{"formula": "amorphous form of InGaZnO4", "case": "10 O atoms (those within 4 Å of the defect) at interstitial H (charge -1; as H on metal; nearest metals In at 1.8 Å, Zn at 2.0 Å, In at 2.2 Å, In at 2.7 Å and Zn at 2.8 Å)", "xc": "DFT (r2SCAN)", "remark": "not checked against measurements; a learned potential made the glass; usually not the lowest form at this charge; without the cell's charged background, about 0.2 eV higher per unit of positive charge", "site-averaged initial-state O 1s CLBE shift relative to the same sites without the defect [eV]": -0.24}